Mo2N3 [Cm], neutral native nitrogen interstitial, nitrogen-rich, 30 atoms/cell; DFT-r2SCAN; formation enthalpy: 3.72 eV
WMo3P6As2 [Cm], neutral W-on-As antisite (next to 3 Mo and 1 P), 36-atom cell, from the pure elements; r2SCAN+SOC (remark: doubtful: it includes the strain energy of another functional's geometry); formation enthalpy: 3.67 eV